DFT results

Mg2Ga6Al (Amm2) / DFT-r2SCAN / EFG tensor eigenvalue Vzz for Mg: 0.14 ×10²¹ V/m² / η of the EFG at Mg: 0.15 / magnitude of e²qQ/h at the Mg site: 0.668 MHz / maximum magnesium nuclear quadrupole resonance (NQR) frequency: 0.199 MHz / EFG tensor eigenvalue Vzz for Al: -0.58 ×10²¹ V/m² / η of the EFG at Al: 0.31
TlBi2CuS4 (Cmcm) / r2SCAN+rVV10 / EFG tensor eigenvalue Vzz for Cu: -4.25 ×10²¹ V/m² / η of the EFG at Cu: 0.91 / magnitude of e²qQ/h at the Cu site: 22.6 MHz / maximum copper nuclear quadrupole resonance (NQR) frequency: 12.7 MHz
Ir₆Ni₅V (Immm) / DFT-r2SCAN / EFG tensor eigenvalue Vzz for V: -1.15 ×10²¹ V/m² / η of the EFG at V: 0.01 / magnitude of e²qQ/h at the V site: 1.45 MHz / maximum vanadium nuclear quadrupole resonance (NQR) frequency: 0.311 MHz
PbCdZnCl6 (P-31c) / r2SCAN+rVV10 / EFG tensor eigenvalue Vzz for Pb: -0.97 ×10²¹ V/m² / η of the EFG at Pb: 0.00 / EFG tensor eigenvalue Vzz for Cd: 1.47 ×10²¹ V/m² / η of the EFG at Cd: 0.00 / EFG tensor eigenvalue Vzz for Zn: -0.088 ×10²¹ V/m² / η of the EFG at Zn: 0.00